First-principles data

| Crystal | Space group | System | Theory | Electronic DOS in a window of about ±0.4 eV centered on the Fermi energy [states/eV per atom] |
|---|---|---|---|---|
| MoNbS$_3$Se | P3m1 | under 3 GPa | LDA | 0.362 |